Calculations on MgSrPdAg [R3m] with DFT-PBEsol (remark: without LO-TO splitting) yield a highest optical phonon frequency at Γ of 277 1/cm.
With DFT-PBEsol, we obtain for GaAlAu₂S₄ [I-4] (remark: without LO-TO splitting) a highest optical phonon frequency at Γ of 420 1/cm.
With hybrid DFT (HSE06), we obtain for ZnAuZrMg [F-43m] (on the lattice of MgZrAuAg) (remark: without LO-TO splitting) a highest optical phonon frequency at Γ of 232 1/cm.
Calculations on Ca₂BaS₃ [Immm] with PET-OMAD-S (machine-learned potential) (remark: without LO-TO splitting) yield a highest optical phonon frequency at Γ of 305 1/cm.